Computed values

intermetallic Ti2Ru in P-3m1 / LDA / net magnetization 0.23 μB per atom
intermetallic Nb5Mn in P4/mmm / PET-OMat-S (machine-learned potential) / volume per atom 17.1 A^3/atom
C6H2Ga2Cl2O4 in P-1 / HSE06+D3 / theoretical electronic band gap 2.39 eV
NaFeO6I in P312, pressure: 5 GPa / r2SCAN / net magnetization 0.22 μB per atom